Simulation summary

With DFT (PBEsol), we obtain for CrNi (P4/mmm) a magnetic moment of 0.00 μB/atom. Calculations on C₁₈H₄I₄N₄S₄ (P1̄) with r²SCAN+rVV10 yield a first-shell N bond distance (max.) of 1.366 Å. With hybrid DFT (HSE06), we obtain for MgCd4Zn3S8 (P3m1) (-0.8% uniaxial strain along [0001]) a calculated minimum direct energy gap of 2.422 eV. Calculations on InAu₂Sb (P1̄) with DFT (r2SCAN) yield a volume per atom of 22.1 Å³ per atom. Calculations on Tl₂Al₃P₃S₃ (Pmm2) with AM05 yield a harmonic mean of the directional hole effective masses of 0.856 m0. Calculations on GdAu₂Mg (Fm3̄m) (on the lattice of GdAu2Li) with LDA+U yield a magnetic moment of 1.82 μB/atom. With DFT (PBEsol), we obtain for Fe13Ge3 (Pm-3m) (-1.5% uniaxial strain along [111]) a near-Fermi-level density of states (DOS, window half-width ≈ 0.4 eV) of 0.980 states/eV per atom, a spin polarisation of the electronic states near the Fermi level of 1.97 %, a max. atomic spin moment ms of 2.463 Bohr magnetons and a uniaxial normal stress (compression negative) of -5.642 GPa. With AM05, we obtain for CaScMn₂Ge₂ (P3̄m1) (spins parallel) a magnetic moment of 1.02 μB/atom. Calculations on LiSnCl₃ (Pm) with DFT (PBEsol) yield a lowest optical-branch frequency at the BZ center (negative for an imaginary mode) of 36.75 cm⁻¹, an orientationally averaged electronic relative permittivity εr,∞ of 3.487 and a n∞ (orientational average) of 1.867. With PBEsol+SOC, we obtain for Tl2NaSmCl6 (Fm-3m) a max. atomic spin moment ms of 4.966 Bohr magnetons and a largest magnitude of the atomic orbital moment μL of 2.429 Bohr magnetons. Calculations on Pb₂Mg₂SSe₃ (P3m1) (on the lattice of Pb2Cd2SSe3) with HSE12 yield a calculated E_gap of 2.04 eV. Calculations on Ca₂CoAu₃ (C2/m) with DFT (r2SCAN) yield a magnetic moment of 0.00 μB/atom. Calculations on TaWSSe3 (P-3m1) (at 4 GPa) with HSE06+D3(BJ) yield a near-Fermi-level density of states (DOS, window half-width ≈ 0.4 eV) of 0.277 states/eV per atom. With PET-OMat-S (machine-learned potential), we obtain for Y5PAs4 (Immm) (+1.6% biaxial strain in the (001) plane) an E(ε) − E(0) of 5.775 meV per atom and a mean in-plane stress (negative in compression) of 2.324 GPa. Calculations on Mn2Co5 (R-3m) with SevenNet-0 (machine-learned potential) (remark: without LO-TO splitting) yield a highest optical phonon frequency at Γ of 513 cm⁻¹. Calculations on V8Au (I4/mmm) (-1% uniaxial strain along [001]) with DFT (r2SCAN) yield a volume per atom of 13.6 Å³ per atom. With GLLB-SC, we obtain for Si₃GeC₄ (Amm2) (at 6 GPa) a calculated E_gap of 3.40 eV. With DFT (PBEsol), we obtain for FeCo₂Ni (I4̄m2) an elastic stiffness constant C12 of 192.5 GPa, an elastic stiffness constant C13 of 191.5 GPa, an elastic stiffness constant C33 of 311.6 GPa, an elastic stiffness constant C44 of 159.3 GPa, a max. atomic spin moment ms of 2.551 Bohr magnetons and a magnetocrystalline anisotropy energy (positive for an easy axis) of 0.035 meV per atom. Calculations on Ag₂Te₂Se (C2/m) (-1.5% biaxial strain in the (001) plane) with LAK yield a near-Fermi-level density of states (DOS, window half-width ≈ 0.2 eV) of 0.488 states/eV per atom. Calculations on GeSiO₃ (P2/c) with DFT-LDA (remark: doubtful: it includes the strain energy of another functional's geometry) yield a formation energy per atom of -2.42 eV atom⁻¹. With DFT (PBEsol), we obtain for CdZn₂BiSb (P3̄m1) (-1.5% biaxial strain in the (0001) plane) a volume per atom of 23.7 Å³ per atom. Calculations on LaPtPb₂Si (I4mm) with HSE12 yield a calculated E_gap of 0.00 eV. Calculations on C₄H₆N₄O₃S₂ (P1̄) with HSE06+D3 yield a calculated minimum direct energy gap of 4.605 eV and a harmonic mean of the directional hole effective masses of 7.030 m0. Calculations on Y₂Co₄SiGe (Amm2) (no spin) with DFT (r2SCAN) yield a near-Fermi-level density of states (DOS, window half-width ≈ 0.4 eV) of 0.710 states/eV per atom and a ΔE vs. the FM-initialized calculation of 67.70 meV per Co atom.